Simulation summary

Calculations on substitutional Sb on the Ta site in amorphous Ta₅₀N₃₂O₁₈ (arithmetic mean over sites) with RPBE on r2SCAN geometries (remark: not checked against measurements; a learned potential made the glass; some hops differ from the host atom's; sites were chosen for an easy hop of the host's atom) yield a vacancy binding energy, Eb, with a neighbouring Ta vacancy (positive if attractive) of 0.04 eV.
With RPBE on r2SCAN geometries, we obtain for substitutional Mg on the Ta site in amorphous Ta₅₀N₃₂O₁₈ (arithmetic mean over sites) (remark: not checked against measurements; a learned potential made the glass; sites were chosen for an easy hop of the host's atom) a vacancy binding energy, Eb, with a neighbouring Ta vacancy (positive if attractive) of 0.04 eV and a vacancy-mechanism activation energy referenced to Ta self-diffusion, ΔEm − Eb with Eb positive for attraction of -1.15 eV.
Calculations on Bi on Ta's site in amorphous Ru50Ta50 (mean over sites) with RPBE on r2SCAN geometries (remark: not checked against measurements; a learned potential made the glass; only 2 sites gave a value; sites were chosen for an easy hop of the host's atom) yield a vacancy binding energy, Eb, with a neighbouring Ta vacancy (positive if attractive) of 0.39 eV and an Em (hop into adjacent Ta vacancy) of 0.17 eV.